First-principles data

Formula; Space group; System; Method; Remark; Result
tetragonal Mn2NiSi; I-4m2, No. 119; -; PW91; doubtful; "electronic density of states near the Fermi level (within about 0.2 eV) 0.798 states/eV per atom; average vF 1.786 10⁵ m/s; spin polarization near the Fermi level 6.69 %; largest on-site spin moment 1.639 μ_B"
zinc-blende TiC; F-43m; neutral Ti vacancy, 32-atom cell, Ti-rich; DFT (LDA); -; defect formation energy 8.31 eV
orthorhombic LaTiGe2 (001) surface; Cmcm, No. 63; 8.3 Å film; PET-OMat-S (machine-learned potential); -; surface energy γ 1.16 J/m2
LaS; I4/mmm; -; DFT (PBE); -; "electronic density of states near the Fermi level (within about 0.4 eV) 0.544 states/eV per atom; maximum zone-centre phonon frequency ω_max of the modelled cell 251.9 1/cm"
strontium sulphide (SrS); -; slab cut parallel to the (001) plane, about 9 Å thick, with Ba for the outermost Sr; optB88-vdW; -; electron affinity (EA) 1.15 eV
cubic TiVCo6N2; Fm-3m, No. 225; -; DFT (PBEsol); -; average volume per atom 10.2 A^3/atom
BaLiAgGeSe4; I-4; -; r²SCAN+D3(BJ)-ATM; -; "shear sound speed (polycrystalline) 1.868 km/s; θD from the mean sound velocity 210.2 K"
CrB-type nickel monoboride (001) surface; -; 5.9 Å film; DFT (PBE); doubtful: it includes the strain energy of another functional's geometry; surface energy γ 2.60 J/m2
NbNiAl2; I-4m2; (100) surface, 7.6 Å film; DFT (LDA); -; theoretical band-gap energy 0.00 eV
monoclinic NbW2Mo2 (100) surface; C2/m, No. 12; 19.6 Å film; MACE-MPA-0 (machine-learned potential); -; surface energy γ 3.73 J/m2
tetragonal VCoCuAl (110) surface; P4mm, No. 99; 5.9 Å film; DFT (PBE); -; E_vac − EF 4.58 eV
Zr3CN; -; slab cut parallel to the (0001) plane, about 10 Å thick; DFT (PBE); -; E_vac − EF 4.54 eV
Mo2Re2SeS7; -; nanosheet; PET-MAD-S 1.6 (machine-learned potential); -; enthalpy of mixing from the two-dimensional end members MoReS4 and MoReSe4 of the same structure type -3.954 meV atom⁻¹
alpha-cristobalite-like carbon dioxide (100) surface; -; 4.0 Å film; DFT (r2SCAN); -; ionization potential (IP) 8.39 eV
hexagonal ordered W0.25Mo0.75Te2; P-6m2, No. 187; -; HSE06@PBE; -; "theoretical largest energy gap near the Fermi level 1.099 eV; theoretical energy gap between occupied and unoccupied states 1.099 eV"
monoclinic lutetium tantalate (LuTaO4); P2/c, No. 13; (001) facet, 7.9 Å film; DFT (PBE); -; surface energy γ 1.35 J/m2
trigonal Cd2ZnSTe2; P3m1, No. 156; neutral Cd on the Zn site, 24-atom cell; DFT (PBEsol); -; "average outward movement of the atoms coordinating the defect site 0.129 Å; maximum host-atom displacement Δr_max 0.195 Å"
Heusler Ni2MgSn; -; -; DFT (PBE); -; electronic density of states near the Fermi level (within about 0.4 eV) 0.532 states/eV per atom
monoclinic Ti4AuZn; C2/m, No. 12; -; PET-OMat-S (machine-learned potential); -; bulk elastic modulus 117 GPa
monoclinic Si2GeN4; P2_1/m, No. 11; S substituting for N (site 2 of 4), 6.25% S; DFT (PBE); -; "cell length a 8.013 Å; unit-cell parameter b 3.045 Å; lattice parameter c 7.875 Å; ⟨d⟩ from the doped site to its 3 NNs 2.235 Å; ΔV_atom/V_atom 5.396 %"
TiPtSi2; Pmn21; -; DFT (PBE); -; electronic density of states near the Fermi level (within about 0.2 eV) 0.441 states/eV per atom
orthorhombic WGeSi (001) surface; Cmcm, No. 63; 6.9 Å film; DFT (r2SCAN); -; theoretical band-gap energy 0.00 eV
trigonal Cd4Zn2S3Se3; P3m1, No. 156; Br substituting for S (next to 1 Cd and 3 Zn), 1 in 9; PBE+D4; doubtful; "total spin moment per cell 0.000 μ_B; largest on-site spin moment 0.000 μ_B"
rhombohedral yttrium(III) oxide (Y2O3); R-3c, No. 167; (0001) facet, 10.0 Å film; DFT (PBEsol); -; ionization potential (IP) 3.60 eV